Simulation summary

We ran transition-state theory on rev-vdW-DF2//r2SCAN+rVV10 on the reaction [C5HF6O2]* + Hf(NMe2)4 → NMe2* + [C5HF6O2]Hf(NMe2)3* (Hf(NMe2)4 = tetrakis(dimethylamido)hafnium) at a full inhibitor layer of hexafluoroacetylacetone (enol) (bound by Hhfac + OH* → C5HO2F6* + H2O; 2.5 per nm²) on a-HfO2 with a surface OH coverage of 6.7 per nm² (1.19 nm² supercell, gas pressure 10 Pa) (remark: not checked against measurements; from a constrained structure, not a true saddle; one patch of a glass that a learned potential made; the final products' energy is unknown; with estimated vibrations) and found that its log10 of the net rate per site in s⁻¹, ignoring competing reactions (150 °C) is -45.2, its log10 of the net rate per site in s⁻¹, ignoring competing reactions (250 °C) is -37.8 and its log10 of the net rate per site in s⁻¹, ignoring competing reactions (350 °C) is -32.8.
When the reaction W-[C2H6Si]* + HfCl4 → W-HfCl3* + [C2H6Si]Cl* at a full inhibitor layer of dichlorodimethylsilane (bound by SiMe2Cl2 → SiC2H6* + 2 Cl*; 2.0 per nm²) on W (110), bare (1.48 nm² supercell, gas pressure 10 Pa) is calculated with transition-state theory on r2SCAN+rVV10 (remark: not checked against measurements; from a constrained structure, not a true saddle; the product can fall back, so it assumes a further step that takes 1 s; with estimated vibrations), the log10 of the net rate per site in s⁻¹, ignoring competing reactions (150 °C) is -23.8, the log10 of the net rate per site in s⁻¹, ignoring competing reactions (250 °C) is -21.9 and the log10 of the net rate per site in s⁻¹, ignoring competing reactions (350 °C) is -20.6.
We ran transition-state theory on HSE06-D3(BJ)//r2SCAN+rVV10 on the reaction O-H* + AsH3 → O-AsH2* + H2 on a-SiO2 with a surface OH coverage of 4.1 per nm² (1.45 nm² supercell, gas pressure 10 Pa) (remark: r2SCAN+rVV10 missed its lab check on sticking probabilities; one patch of a glass that a learned potential made; the slab has a lower form; with estimated vibrations) and found that its log10 of the net rate per site in s⁻¹, ignoring competing reactions (150 °C) is -26.4, its log10 of the net rate per site in s⁻¹, ignoring competing reactions (250 °C) is -21.1, its log10 of the net rate per site in s⁻¹, ignoring competing reactions (350 °C) is -17.4 and its log10 of the net rate per site in s⁻¹, ignoring competing reactions (450 °C) is -14.8.
When the reaction [C6H4N3]* + HfCl4 → Cl* + [C6H4N3]HfCl3 at a full inhibitor layer of benzotriazole (bound by benzotriazole + NH2* → C6H4N3* + NH3; 3.4 per nm²) on amorphous Si3N4 with 4.3 NH2 and 4.3 NH per 100 Å² of surface (1.16 nm² supercell, gas pressure 10 Pa) is calculated with transition-state theory on HSE06-D3(BJ)//r2SCAN+rVV10 (remark: not checked against measurements; its edge-sharing tetrahedra may be unusually reactive; one patch of a glass that a learned potential made; the slab has a lower form; with estimated vibrations), the log10 of the net rate per site in s⁻¹, ignoring competing reactions (150 °C) is -15.1, the log10 of the net rate per site in s⁻¹, ignoring competing reactions (250 °C) is -12.5 and the log10 of the net rate per site in s⁻¹, ignoring competing reactions (350 °C) is -10.8.
We ran transition-state theory on ωB97M-V//r2SCAN+rVV10 on the reaction Mo(CO)6 → Mo(CO)5* + CO at a full inhibitor layer of butyl(dimethylamino)dimethylsilane (bound by SiMe2(nBu)(NMe2) + H* → SiC6H15* + C2H7N; 2.7 per nm²), less one molecule per cell, on amorphous Al2O3 with 7.2 OH per nm² (1.11 nm² cell, gas at 10 Pa) (remark: not checked against measurements; one patch of a glass that a learned potential made; the reference layer relaxed to a lower form; the slab has a lower form; with estimated vibrations) and found that its log10 of the net rate per site in s⁻¹, ignoring competing reactions (150 °C) is -14.6, its log10 of the net rate per site in s⁻¹, ignoring competing reactions (250 °C) is -11.9 and its log10 of the net rate per site in s⁻¹, ignoring competing reactions (350 °C) is -10.0.
When the reaction AlEt3 → C6H14Al* + H* (by C-H scission; AlEt3 = triethylaluminium) on Mo (110), bare (1.12 nm² supercell, gas pressure 10 Pa) is calculated with transition-state theory on optB88-vdW//r2SCAN+rVV10 (remark: r2SCAN+rVV10 missed its lab check on sticking probabilities; a lower path may exist; with estimated vibrations), the log10 of the net rate per site in s⁻¹, ignoring competing reactions (150 °C) is 4.4, the log10 of the net rate per site in s⁻¹, ignoring competing reactions (250 °C) is 4.3, the log10 of the net rate per site in s⁻¹, ignoring competing reactions (350 °C) is 4.3 and the log10 of the net rate per site in s⁻¹, ignoring competing reactions (450 °C) is 4.3.
We ran transition-state theory on rev-vdW-DF2//r2SCAN+rVV10 on the reaction Ta(NMe2)5 → Ta(NMe2)4* + NMe2* (Ta(NMe2)5 = pentakis(dimethylamido)tantalum) at a full inhibitor layer of (dimethylamino)trimethylsilane (bound by SiMe3(NMe2) → SiC5H14N* + ½ H2; 1.9 per nm²), less one molecule per cell, on Ru (0001), bare (1.57 nm² supercell, gas pressure 10 Pa) (remark: not checked against measurements; an unconfirmed saddle; the product can fall back, so it assumes a further step that takes 1 s; with estimated vibrations) and found that its log10 of the net rate per site in s⁻¹, ignoring competing reactions (150 °C) is -10.9, its log10 of the net rate per site in s⁻¹, ignoring competing reactions (250 °C) is -12.5 and its log10 of the net rate per site in s⁻¹, ignoring competing reactions (350 °C) is -13.5.